Calculated properties

[WC] La₃HgO (Pm-3m): V/N = 24.8 A^3/atom